Formula & Space group & Case & Functional & Mean in-plane stress σ$_∥$ (positive = tensile) [GPa] \\
\hline
hexagonal Ga$_2$Rh$_3$La & P6/mmm & biaxial ε$_∥$ = -1%, (0001) plane & DFT (PBEsol) & -2.352 \\